Fe3Co4Ge2 in P-3m1, trigonal, (11-20) surface plane by RPBE → surface energy σ 1.6 J m⁻²
HgCd7Te8 in F-43m, cubic, (100) surface plane by r2SCAN+rVV10 → surface energy σ 0.4 J m⁻²
Hf3OsCu2 in P-3m1, (11-20) surface by DFT-PBEsol → surface energy σ 2.0 J m⁻²
Na6GaAs3 in P2_1/c, monoclinic, (102) surface plane by r2SCAN+rVV10 → surface energy σ 0.4 J m⁻²
LaIr in P6_3/mmc, hexagonal, (10-10) surface plane by DFT-r2SCAN → surface energy σ 1.0 J m⁻²
Cd2Ti3O8 in C2/m, monoclinic, (31-1) surface plane by DFT-r2SCAN → surface energy σ 0.7 J m⁻²
Ba8MgZn15O24 in Fmm2, orthorhombic, (001) surface plane by DFT-r2SCAN → surface energy σ 1.0 J m⁻²
CuZr15O32 in P1, triclinic, (110) surface plane by DFT-r2SCAN → surface energy σ 1.3 J m⁻²
CaPd4Sn2 in P42/mnm, (210) surface by DFT-r2SCAN → surface energy σ 1.0 J m⁻²
CsPrO2 in P63/mmc, (0001) surface by DFT-r2SCAN (remark: may be polar) → surface energy σ 1.5 J m⁻²
β-SnS, (010) surface plane by r2SCAN+rVV10 → surface energy σ 0.3 J m⁻²
Ag2GeO3 in P2_12_12_1, orthorhombic, (011) surface plane by DFT-r2SCAN → surface energy σ 0.7 J m⁻²
KCu9Si4 in I4/mcm, tetragonal, (112) surface plane by DFT-r2SCAN → surface energy σ 1.3 J m⁻²
Ca4Ag3Zn in Pmm2, orthorhombic, (103) surface plane by DFT-r2SCAN → surface energy σ 0.7 J m⁻²
PrPd2Cu3 in Imm2, (101) surface by DFT-r2SCAN → surface energy σ 1.3 J m⁻²
AuAsTe in C2/m, (100) surface by r2SCAN+rVV10 → surface energy σ 0.3 J m⁻²
Cd4Te3Se in P-43m, cubic, (100) surface plane by r2SCAN+rVV10 → surface energy σ 0.5 J m⁻²
Zr2Ir3In2 in R-3m, rhombohedral, (0001) surface plane by DFT-r2SCAN → surface energy σ 0.8 J m⁻²
Cs3Ca2Br7 in I4/mmm, tetragonal, (100) surface plane by DFT-r2SCAN → surface energy σ 0.2 J m⁻²
Sr2FeIrO6 in P-1, triclinic, (011) surface plane by DFT-r2SCAN → surface energy σ 1.3 J m⁻²
Mn3Co4Al in Im-3m, cubic, (100) surface plane by DFT-r2SCAN → surface energy σ 2.3 J m⁻²
ZrNbP in Pnma, orthorhombic, (210) surface plane by DFT-r2SCAN → surface energy σ 2.0 J m⁻²
Y3Co2Ga9 in Immm, orthorhombic, (001) surface plane by DFT-r2SCAN → surface energy σ 1.1 J m⁻²
Zr2Nb3Re in R-3m, rhombohedral, (01-12) surface plane by DFT-r2SCAN → surface energy σ 2.5 J m⁻²